At the r2SCAN level, Co$_{2}$NiRh$_{3}$ [Cmmm] shows a resistivity × MFP, worst axis of 8.28 ×10⁻¹⁶ Ω m² and a degree of spin polarization of the current of 33 %.
At the r2SCAN level, La$_{5}$Si$_{2}$Te [I4/mcm] shows a resistivity × MFP, worst axis of 35.4 ×10⁻¹⁶ Ω m² and a degree of spin polarization of the current of 16 %.
According to r2SCAN, Ge$_{3}$LaPt [P2/m] has a resistivity × MFP, worst axis of 60.9 ×10⁻¹⁶ Ω m².
At the r2SCAN level, Cu$_{3}$SiSr [Imma] shows a resistivity × MFP, worst axis of 23.2 ×10⁻¹⁶ Ω m².
According to r2SCAN, BMgPd$_{3}$ [C2] has a resistivity × MFP, worst axis of 29.2 ×10⁻¹⁶ Ω m².
At the r2SCAN+rVV10 level, GeNiSr$_{2}$ [R3m] shows a resistivity × MFP, worst axis of 115 ×10⁻¹⁶ Ω m².
According to r2SCAN, ordered ZnGa$_{1.5}$Al$_{0.5}$ [P2$_{1}$/m] has a resistivity × MFP, worst axis of 33.3 ×10⁻¹⁶ Ω m².
At the r2SCAN level, AsB$_{2}$GeTa$_{4}$ [P$\bar{6}$m2] shows a resistivity × MFP, worst axis of 25.9 ×10⁻¹⁶ Ω m².